Simulation summary

PET-MAD-S 1.6 (machine-learned potential) predicts that a neutral Se-site vacancy (next to 3 Ge and 3 Sn) in Sn2GeSeTe2 (P3m1, No. 156) (48 atoms per supercell, pure elements as reference) has a ΔE_f of 2.0 eV.
optB88-vdW gives a neutral As-site vacancy (site 1 of 4) in Ga6InP3As4 (P1, No. 1) (28 atoms per supercell, pure elements as reference) (remark: doubtful: it includes the strain energy of another functional's geometry) a ΔE_f of 2.8 eV.
r2SCAN predicts that a neutral Te-site vacancy (site 2 of 2) in CuY8Te4Se3 (R-3m, No. 166) (32 atoms per supercell, pure elements as reference) has a ΔE_f of 3.9 eV.
PET-OMat-S (machine-learned potential) predicts that a neutral Yb-site vacancy in ytterbium nickel silicide YbNi2Si2 (I4/mmm, No. 139) (25 atoms per supercell, pure elements as reference) has a ΔE_f of 4.2 eV.